{"formula": "AgCoO2", "sg": "P4/mmm, no. 123", "case": "under an applied pressure of 8 GPa", "xc": "PBE", "remark": "not the ground state", "average volume per atom [Å³ per atom]": 10.8}
{"formula": "ordered AlP0.75As0.25", "sg": "R3m, no. 160", "xc": "MACE-MPA-0 (machine-learned potential)", "C44 [GPa]": 36.98, "ν_VRH": 0.305, "empirical-model Hv [GPa]": 6.334, "isotropic aggregate VP [km s⁻¹]": 7.459, "polycrystalline transverse sound velocity [km s⁻¹]": 3.950, "Debye temperature from elastic constants [K]": 474.2}